Simulation summary

r2SCAN+rVV10 gives NiPtHf2Si2 (R3m, no. 160) a theoretical direct band gap of 1.470 eV.

DFT-PBEsol gives a HfS2(0 0 1) slab (Fd-3m, no. 227) (7.7 Å slab) a theoretical direct band gap of 0.633 eV.